Calculated properties

Compound	Space group	System	Functional	Remark	Result
gaseous In(SiCl3)F2	-	-	ωB97X-D3(BJ)	-	μ 3.48 D
single Zn_ad on clean Al₂O₃(0001) (α phase)	-	-	r2SCAN+rVV10	-	shortest distance to an O atom at the transition state of the lowest-barrier hop 2.65 Å; height above the topmost atom of the clean surface at the saddle point of the lowest-barrier hop 2.20 Å; Bader charge at the saddle point for the most favorable hop 0.04 e; size of the adatom's Hirshfeld spin moment at the activated state of the easiest hop 0.00 μB
missing O atom with 2 F atoms added, near the boundary of amorphous Al₂O₃ on amorphous SiO₂	-	1.7 Å into the amorphous SiO2 from interface 1	TASK	one site in one model; shallow levels aren't counted; includes a wider rearrangement of the stack	q(EF = E_VBM), a-Al₂O₃ 1 e; charge state of lowest formation energy at the conduction band minimum of amorphous Al₂O₃ 0.00 e
iridium monosilicide	Pnma, orthorhombic	Clᵢ diffusion, in the fastest direction, along [010], under 1 bar of Cl2, as if the solution stayed dilute and no compound formed	r2SCAN + harmonic transition-state theory	not checked against measurements; the small cell strains the interstitial, raising its energy; the small cell strains the saddle, raising its energy	common logarithm of the permeability coefficient in atoms per metre per second at 100 °C -62.8; common logarithm of the permeability coefficient in atoms per metre per second at 400 °C -27.2; common logarithm of the permeability coefficient in atoms per metre per second at 800 °C -10.6
indium aluminum phosphide InAlP₂	P4̄m2, tetragonal	Moᵢ, in the growth that favours it most, with chemical potentials relative to the elements of -0.66 eV for Mo	r2SCAN with HSE06 band edges	a lower state may be missing; the defect may not keep this charge in a larger cell; not checked against measurements	defect formation energy ΔHD,q (q = -1, EF = EV) 6.79 eV
amorphous SnO2	-	reaction Sn-O + HBr → Sn-Br + H-O of one molecule with one Sn-O bond, at one 1.93 Å bond picked for a low transition state, with the attacked Sn bonded to 5 O, and the leaving O to 2 Sn at an angle of 128° to the bond, before the molecule comes	r2SCAN+rVV10	a learned potential made the glass	attacked-Sn Bader charge 2.50 e; atoms-in-molecules (AIM) net charge of the leaving oxygen -1.23 e
(Al, Ti)-codoped Hf₀.₅Zr₀.₅O₂ in the antipolar Pbca structure (6.25% and 3.12% cation substitution, respectively, with compensating vacancies at 1.56% of O sites)	-	stress-free, one quasi-random Zr15Hf14Al2TiO63 cell	r2SCAN+rVV10	-	volume per cation 32.69 Å3
monoclinic hafnium oxide	P2₁/c, monoclinic	Cuᵢ-In_Hf, charge -1, spin 1/2, about C1 symmetry, nucleus: Cu with 3 O at 1.96 to 2.27 Å, 1 In at 2.58 Å and 3 Hf at 2.58 to 2.76 Å, part of the defect and with the most spin	PBEsol on HSE06 geometries	transition-metal guests' couplings missed their lab check; this charge is never the stable one	⁶³Cu isotropic hyperfine constant 1965 MHz; axial hyperfine parameter b of copper-63 (A∥ = a_iso + 2b) 37.1 MHz
amorphous multicomponent oxide with In, Ga and Zn cations in a mole ratio of 3:2:1	-	O atom (bonded to 2 In, 1 Ga and 1 Zn; 2.58 Å from the defect) at an O vacancy holding one H (charge +1; as H on metal; the missing O was bonded to 1 In, 2 Ga and 1 Zn; nearest metals Ga at 1.9 Å, In at 2.4 Å, Zn at 2.5 Å, Ga at 2.6 Å and Ga at 3.5 Å)	DFT-r2SCAN	such values missed their lab check; a learned potential made the glass	nuclear quadrupole coupling constant C_Q of ¹⁷O 1.70 MHz; quadrupolar asymmetry parameter ηQ 0.23
(OH + H)/Ge(100)-(2×1) (one pair per dimer, all OH on one side of the row)	-	surface Ge atom (bonded to H and 2 Ge, and to O of the adsorbate; 1.5 Å below the adsorbate-free surface's top heavy atom) beside reacted N2O (split into N2 (with no bond to the surface) and O (on Ge)), coverage 0.78 per nm²	PBEsol ΔSCF on r2SCAN+rVV10 geometries	a 3p hole stands in for the 3d one; other products may be lower	EB(Ge 3d5/2) (adsorbate-free surface E_vac = 0, calibrated to one experimental line) 34.51 eV; Ge 3d5/2 CLS relative to the substrate component 0.64 eV
amorphous multicomponent oxide with In, Ga and Zn cations in a mole ratio of 10:1:1	-	O atom (bonded to 2 In, 1 Ga and 1 Zn; 3.16 Å from the defect) at an O vacancy (charge 0; the missing O was bonded to 2 In and 1 Ga; nearest metals In at 1.7 Å, Ga at 1.8 Å, In at 2.6 Å, Zn at 3.7 Å and Ga at 3.8 Å)	DFT-r2SCAN	not checked against measurements; a learned potential made the glass; with the core hole its sign may differ	initial-state O 1s core-level binding energy shift relative to the O average in the defect-free film 0.98 eV; ΔEB(O 1s, initial state) with respect to the same site in the defect-free cell -0.01 eV
near-interface V_Si for SiO₂ on polar-face 4H-SiC (model 4)	-	6.4 Å into the 4H-SiC from interface 2, the C face, (000-1), of 4H-SiC against SiO2, at a site bonded to 4 C, Fermi level at the VBM of 4H-SiC, against Si	HISS	one site in one model; not checked against measurements	formation energy (q = -1) 9.98 eV; formation energy (q = -2) 12.85 eV; formation energy (q = -3) 16.10 eV; formation energy (q = -4) 19.85 eV
acetylacetone (enol) adsorbed on diamond(111), with one H on each top C atom	-	coverage 1.14 per nm², intact	rev-vdW-DF2//r2SCAN+rVV10	not checked against measurements	E_slab+ads − E_slab − E_ads,free -0.44 eV
atomic O adsorbed on Ru/Si-terminated CsCl-type RuSi(110) precovered with 12.3 Si per nm²	-	0.97 nm² cell	rev-vdW-DF2	-	q_ads (Bader) -1.63 e; ΔΦ_ads 0.01 eV; largest harmonic frequency of the adsorbed species 711 cm-1
wurtzite aluminum nitride	-	Hᵢ-Ti_Al, charge -2, spin 1, about Cs symmetry, nucleus: Al with 4 N at 1.82 to 1.91 Å, 3.07 Å from the atom with the most spin, mean of 2 alike	r2SCAN on HSE06 geometries	the isotropic part lacks core polarization	a_iso(²⁷Al) 12.8 MHz; b(²⁷Al) = (A∥ − A_iso)/2 0.56 MHz
α-quartz SiO2	P3221	Mg on Si's site next to interstitial Na, charge -1, atom: Na with 7 O at 2.14 to 2.74 Å and 1 Mg at 2.63 Å, part of the defect	r2SCAN ΔSCF	such values missed their lab check, which had only other elements	Na 1s core-level shift with respect to the sodium interstitial in the +1 charge state -2.55 eV; Na 1s BE shift due to initial-state effects, relative to the Na_i defect at q = +1 -2.40 eV; final-state contribution to the Na 1s core-level shift relative to interstitial Na in charge state +1 -0.15 eV